Within r²SCAN+rVV10, Na3Y3NpSe8 [R-3m] is found to have a mn* parallel to the (001) plane of 2.9 m₀.
Within r2SCAN meta-GGA, tetragonal Ga₆AgSr [P4/mmm] is found to have an unscreened Drude plasma energy of 5.34 eV, a lowest principal unscreened plasma frequency of 3.60 eV, a lowest plasmon excitation energy of 13.43 eV, a quasi-static Q_LSPR (−ε1/ε2) at 633 nm of 0.22, a percentage of solar radiation absorbed by an opaque slab of 33 % and a luminous transmittance of a 10 nm thick film of 22 %.
monoclinic CrNiTe₄ [P2/m] was studied in r²SCAN+rVV10, where its mean atoms-in-molecules (AIM) charge on Ni equals 0.10 e, its mean atoms-in-molecules (AIM) charge on Cr equals 0.93 e and its mean atoms-in-molecules (AIM) charge on Te equals -0.26 e.
hexagonal Pd₅La [P6/mmm] was studied in r2SCAN meta-GGA, where its CIELAB lightness L* equals 81, its CIELAB a* (+ red, − green) equals -2, its b* (CIELAB color) equals 2 and its C* equals 3.
Within r2SCAN meta-GGA, CaMgAu2Al2 [P-3m1] is found to have a hyperbolic window width of 0.57 eV and a ⟨ε2^inter⟩ (800–2500 nm) of 22.
CrPdAs [P-62m] was studied in r2SCAN meta-GGA, where its μ_Cr equals 3.05 μ_B and its μ_Pd equals -0.06 μ_B.
monoclinic Au₃Mn₂ [C2/m] was studied in r2SCAN meta-GGA, where its mean atoms-in-molecules (AIM) charge on Mn equals 0.93 e and its mean atoms-in-molecules (AIM) charge on Au equals -0.62 e.
monoclinic SnAu₂Rb₂ [C2/c] was studied in r2SCAN meta-GGA, where its mean atoms-in-molecules (AIM) charge on Rb equals 0.74 e, its mean atoms-in-molecules (AIM) charge on Au equals -0.80 e and its mean atoms-in-molecules (AIM) charge on Sn equals 0.13 e.
PdPt3As [Cmcm] was studied in r2SCAN meta-GGA, where its N(EF) equals 0.47 per eV per atom.
Within r2SCAN meta-GGA, triclinic InAg₃Cu [P-1] is found to have a plasma energy ħω_p of 7.10 eV, a r.m.s. Fermi speed of 11.1 ×10⁵ m/s, a product of resistivity and mean free path of 11.4 ×10⁻¹⁶ Ω m², a ħω_p,min of 6.74 eV, a maximum plasma frequency of 7.45 eV and a resistivity × MFP along the best axis of 10.4 ×10⁻¹⁶ Ω m².
cubic SnCuPtRh [F-43m] was studied in r2SCAN meta-GGA, where its CIELAB lightness L* equals 75, its CIELAB a* (+ red, − green) equals 2, its b* (CIELAB color) equals 9 and its C* equals 9.
Within r2SCAN meta-GGA, trigonal Al₁₃Ca₇ [P-3m1] is found to have a closest Al–Al contact distance of 2.69 Å and a shortest Ca–Al bond length of 3.09 Å.
BiAlAsO6 [P-31c] was studied in r2SCAN meta-GGA, where its shortest As–O bond length equals 1.83 Å, its shortest Al–O bond length equals 1.89 Å and its shortest Bi–O bond length equals 2.27 Å.
Within r2SCAN meta-GGA, orthorhombic Cu₃SeS₂ [Cmcm] is found to have a CIELAB lightness L* of 53, a CIELAB a* (+ red, − green) of -5, a b* (CIELAB color) of -11 and a C* of 12.
trigonal AlCuNaF₆ [P-31c] was studied in r2SCAN meta-GGA, where its effective DOS Nv (T = 300 K) equals 1.7e+21 cm^-3, its spacing between the uppermost valence band and the next one of like spin equals 0.00 eV and its energy spacing ΔE between the α- and β-spin valence-band tops equals 0.70 eV.
Within r2SCAN meta-GGA, hexagonal Ac₃RuO₉B [P6₃] is found to have an average atomic basin volume of actinium from Bader analysis of 21.4 Å3, an average atomic basin volume of ruthenium from Bader analysis of 9.8 Å3, an average atomic basin volume of boron from Bader analysis of 1.5 Å3 and an average atomic basin volume of oxygen from Bader analysis of 14.5 Å3.